Calculated properties

bilayer with MoO₃ on top of WSi₂N₄ by HSE06 with r2SCAN's spin-orbit shift (remark: unreliable, as it has next to no gap) -> computed energy gap of WSi₂N₄ 2.730 eV, computed energy gap of MoO₃ 3.037 eV
GaP(100) covered by Fe by r2SCAN with HSE06 band edges (remark: this method failed a lab check: a barrier's change between two contacts on one III–V crystal; this method failed a lab check: a barrier's change between two nitrides or other such compounds on Si or Ge) -> barrier height Φ_Bn 1.11 eV, barrier height Φ_Bp 1.12 eV
N-terminated diamond(111) covered by V₃Rh by r2SCAN meta-GGA -> interface energy 4.28 J m⁻²
tetragonal TaAs(001)/SiO₂(001) [P4₁2₁2] by r2SCAN+rVV10 -> minimum interfacial distance 2.14 angstrom, interface dipole potential step ΔV -1.79 eV